| compound | symmetry | theory | remark | calculated extent of unoccupied surface states into the band gap [eV] | calculated intrusion of filled surface bands into the bulk gap [eV] | calculated energy range of the band gap covered by surface states [eV] |
|---|---|---|---|---|---|---|
| CuIn3P2Te2 | P-4m2 | a search for surface states (r²SCAN) | - | 0.00 | 0.00 | 0.00 |
| Ti4Sb2O11 | C2/c | a search for surface states (r²SCAN) | may differ on a face or cut of like energy | 0.00 | 0.19 | 0.19 |
| Ag2ZnGeTe4 | I-4 | a search for surface states (r²SCAN+rVV10) | a learned potential puts a cut that couldn't be used 0.11 J/m² lower; a narrow gap among heavy atoms, without spin-orbit coupling | 0.00 | 0.00 | 0.00 |
| PtSnSe | P213 | a search for surface states (r²SCAN) | - | 0.03 | 0.08 | 0.11 |
| tetragonal Ruddlesden-Popper Sr3Hf2O7 | - | a search for surface states (r²SCAN) | - | 0.43 | 0.00 | 0.43 |
| Cu2Ga2Te3S | C2 | a search for surface states (r²SCAN+rVV10) | may differ on a face or cut of like energy | 0.00 | 0.00 | 0.00 |
| Sr3AlSbO7 | I4mm | a search for surface states (r²SCAN) | may differ on a face or cut of like energy; a learned potential puts a cut that couldn't be used 0.22 J/m² lower | 0.62 | 0.14 | 0.76 |
| pseudobrookite magnesium dititanate | - | a search for surface states (r²SCAN) | may differ on a face or cut of like energy | 0.00 | 0.33 | 0.33 |
| Cd4Te3S | P-43m | a search for surface states (r²SCAN+rVV10) | - | 0.00 | 0.02 | 0.02 |
| sulvanite-type copper vanadium telluride | P-43m | a search for surface states (r²SCAN+rVV10) | - | 0.15 | 0.00 | 0.15 |
| copper zinc silicon sulfide | Pc | a search for surface states (r²SCAN) | - | 0.00 | 0.11 | 0.11 |
| AgGa2AsSe2 | I-4m2 | a search for surface states (r²SCAN+rVV10) | - | 0.00 | 0.00 | 0.00 |
| Cu2InAlSeS3 | P1 | a search for surface states (r²SCAN) | may differ on a face or cut of like energy | 0.00 | 0.00 | 0.00 |
| boron antimonide | F-43m | a search for surface states (r²SCAN) | a learned potential puts a cut that couldn't be used 0.27 J/m² lower | 0.66 | 0.00 | 0.66 |